DFT results

At the SevenNet-l3i5 (machine-learned potential) level, the indium scandium nitride InScN2 (P3m1) shows a minimum optical phonon frequency ω_min at the Γ point (imaginary modes negative) of 50.54 cm-1. According to DFT (PBE), the indium gallium bromide In3GaBr3 (Pm-3m) has a compression modulus of 23 GPa. According to optB88-vdW, the Ca-La-Zr compound CaLa2Zr (P-3m1) has a calculated band gap of 0.0 eV. At the WC level, the Mg-Zr compound Mg7Zr (Fm-3m) shows a calculated band gap of 0.0 eV. According to SevenNet-0 (machine-learned potential), PbHgSSe (R3m) (at 2 GPa) has a V/N of 25 Å3/atom. According to SevenNet-l3i5 (machine-learned potential), cobalt ferrite (Fd-3m) (at 5 GPa) has a V/N of 10 Å3/atom. At the DFT (r2SCAN) level, Ga2AlBN4 (Cm) (at 1.5 GPa) (remark: doubtful) shows a hole effective mass (harmonic mean over directions) of 0.684 m0. At the SevenNet-l3i5 (machine-learned potential) level, WSiC2 (P3m1) (-1.2% biaxial strain in the (0001) plane) shows a V/N of 11 Å3/atom. At the DFT-LDA level, a sheet of HfSTe (-1% biaxial strain in its plane) shows a work function of 5.0 eV. At the DFT (PBEsol) level, Li6SbBi (R-3m) (+1% biaxial strain in the (0001) plane) (remark: doubtful) shows a ⟨ε_∞⟩ of 11.36 and a polarization-averaged long-wavelength refractive index of 3.371. According to DFT (r2SCAN), Au2SiP2 (Cmcm) has a maximum first-shell P–neighbour separation r_max of 2.323 angstrom. At the vdW-DF level, GaInNAs (P3m1) (+2% biaxial strain in the (0001) plane) shows a calculated band gap of 0.0 eV. According to DFT (PBEsol), PbCdSTe (P4/mmm) has a V/N of 27 Å3/atom. According to GFN1-xTB (tight binding), the lead tin selenide Pb5SnSe6 (P2/m) (+0.8% biaxial strain in the (010) plane) has an energy relative to the unstrained structure of 1.791 meV per atom and an average in-plane normal stress (+ tensile, − compressive) of 1.398 GPa. According to optB86b-vdW, the La-Au-Ag-Al compound La2Au4AgAl (R-3m) (on the lattice of La2Au4AgPb) has a D(E) averaged from about 0.2 eV below to about 0.2 eV above E_F of 0.573 states/eV per atom. At the SevenNet-l3i5 (machine-learned potential) level, the barium tin lead oxide Ba2SnPbO6 (I4/m) shows a C11 of 204.8 GPa, a C12 of 75.60 GPa, a C13 of 80.95 GPa, a C33 of 218.1 GPa and a C44 of -135.0 GPa.